DFT results

In the lab, Pb2VO2(SeO3)2Cl (monoclinic) shows a density of 5.926 g/cm³ (calculated from X-ray cell). At the r2SCAN level, Pb2VO2(SeO3)2Cl (#4) shows a formation energy relative to the convex hull of 0.0 meV/atom, a cohesive energy (E_coh) of 4.28 eV/atom, a crystal density of 5.88 g/cm^3 and an E_form (SOC) of -1.417 eV/atom. According to r2SCAN, SrPd4Ga2Al (#166) has a Sr 4d PDOS at E_F (states/eV/Sr atom) of 0.64, a Pd 4d PDOS at E_F (states/eV/Pd atom) of 0.23, a Ga 4s PDOS at E_F (states/eV/Ga atom) of 0.078, a Ga 4p PDOS at E_F (states/eV/Ga atom) of 0.48 and an Al 3p PDOS at E_F (states/eV/Al atom) of 0.26. According to r²SCAN+U+rVV10, KIn2CrCl6 (#14) has a formation energy relative to the convex hull of 52 meV/atom and a crystal density of 3.26 g/cm^3. According to r²SCAN+U, MnGa2MoO8 (Cmmm) has a B/G of 1.95, a longitudinal acoustic velocity of 7.73 km/s, a transverse sound velocity of 4.26 km/s, an average speed of sound of 4.75 km/s, a T_Debye of 653 K and a minimum lattice thermal conductivity of 1.9 W/mK. At the r2SCAN level, Ca10(AsO4)6S (P-3) shows a CBM effective mass of 0.48 mₑ. According to r²SCAN+rVV10, Ta2NbS6 (#12) has a V_zz(Ta) of -14.2 ×10²¹ V/m², an electric field gradient asymmetry η at the tantalum nucleus of 0.09, a Ta quadrupolar coupling constant C_Q (absolute value) of 1090 MHz, a max. NQR freq. (Ta) of 233 MHz, a V_zz(Nb) of -6.04 ×10²¹ V/m² and an electric field gradient asymmetry η at the niobium nucleus of 0.55. According to r2SCAN, Sr4SnN4 (#2) has a shear modulus μ of 33.8 GPa, a Young's modulus (Y) of 88.1 GPa, a Poisson's ratio σ of 0.30, a crystal density of 5.01 g/cm^3, a bulk modulus B of 73.5 GPa and an elastic anisotropy (universal index) of 0.88. At the r2SCAN level, ScPtGa (#189) shows a ΔH_f of -1.15 eV/atom.